| Crystal | Space group | System | Theory | Result |
|---|---|---|---|---|
| cubic diamond (C) | - | substitutional Li impurity (Li_{C}), charge 0, spin 3/2, about C3v symmetry, nucleus: C with 4 C at 1.53 to 1.55 Å, 5.3 Å from the atom with the most spin, mean of 3 alike | hybrid DFT (HSE06) | ¹³C Fermi contact term a 8.25 MHz; axial component b of the carbon-13 hyperfine tensor (A∥ = a + 2b) 1.63 MHz; Voronoi atomic spin population ρ 0.034 electrons; s-orbital spin population in the atom's PAW sphere 0.004 electrons; atomic p spin population ρp (PAW sphere) 0.023 electrons |
| 4H-SiC | P6₃mc, #186 | Si–Ga complex (Si_{C}–Ga_{Si}), 4H polytype, charge 0, spin 1/2, on the hexagonal site of Si and the quasi-cubic site of C, about Cs symmetry, nucleus: C with 3 Si at 1.86 to 1.87 Å and 1 Ga at 1.96 Å, 3.21 Å from the atom with the most spin, mean of 2 alike | DD-PBE0 on HSE06 geometries | ¹³C Fermi contact term a 10.2 MHz; axial component b of the carbon-13 hyperfine tensor (A∥ = a + 2b) 7.70 MHz; Voronoi atomic spin population ρ 0.070 electrons |